Cr5KSe8 [C2/m], neutral vacant Se site (site 4 of 4), 28-atom supercell, referenced to the pure elements; r²SCAN; formation enthalpy: 2.51 eV
Ni4Fe(100) surface [C2/m], 10.7 Å thick layer; GGA-PBEsol; γ_surf: 2.71 J/m2